Q: What does r2SCAN on HSE06 geometries give for the (Sb_Si + Siᵢ) complex in c-silicon (charge 0, spin 1/2, about Cs symmetry, nucleus: Si with 3 Si at 2.30 to 2.34 Å and 1 Sb at 2.45 Å, part of the defect, 2.45 Å from the atom with the most spin) (remark: the isotropic part lacks core polarization)?
A: The isotropic ²⁹Si hyperfine coupling a is 4.28 MHz and the axial ²⁹Si hyperfine coupling b (A∥ = a + 2b) is -1.07 MHz.